Crystal  Space group  Method  K–Au nearest-neighbor distance [Å]  K–I nearest-neighbor distance [Å]
Au3K4I  R-3m, No. 166  r2SCAN  3.31  3.53